Formula & Case & Theory & Remark & Shortest bond between an Ru atom of the adsorbate and an Ru atom of the surface [angstrom] & d(C_ads–Ru_surf), shortest [angstrom] & d(N_ads–Ru_surf), shortest [angstrom] & d(O_ads–Ru_surf), shortest [angstrom] & d$_{max}$(C-N) within the adsorbate [angstrom] & Longest intra-adsorbate C-C bond length [angstrom] \\
\hline
Ru(CH3NC(CH3)NCH2)(Me-amd)(CO)2 adsorbed on Ru(10-15) & Me-amd: N,N'-dimethylacetamidinate & rev-vdW-DF2 & some starts fell apart, so it may be short-lived & 2.68 & 2.03 & 2.13 & 2.34 & 1.48 & 1.51 \\